Ba4CaTe5 (I4/mmm), +2.4% biaxial strain in the (110) plane | DFT-PBEsol (remark: without LO-TO splitting) | top zone-centre optical mode: 149 cm⁻¹
In3GaN4 (P-43m) | DFT (LDA) (remark: doubtful: it includes the strain energy of another functional's geometry) | enthalpy of formation: -0.27 eV per atom
Ti4SnC2Se (P-6m2) | MACE-MPA-0 (machine-learned potential) | C44: 108.4 GPa | Poisson's ratio from the Hill-averaged bulk and shear moduli: 0.232 | longitudinal sound velocity vl (polycrystalline): 7.115 km/s | shear sound speed (polycrystalline): 4.203 km/s | ΘD (elastic): 572.4 K
YRh2AlGa intermetallic (Fmm2) | PET-MAD-S 1.6 (machine-learned potential) | ω_max(Γ) of the simulation cell: 364.3 cm⁻¹ | mixing energy relative to YRh2Ga2 and YRh2Al2 in the I4/mmm structure: -5.871 meV atom⁻¹
MgPtPd2 intermetallic (P4/mmm) | DFT (LDA) | enthalpy of formation: -0.52 eV per atom
TaNbVSi6 (tantalum niobium vanadium silicide) (P2) | AM05 | average volume per atom: 13.7 A^3/atom
Ga3SeP2 (Immm) | DFT-PBEsol | average volume per atom: 17.4 A^3/atom
B20 CrGe | HSE12 | net spin moment: 1.86 Bohr magnetons per atom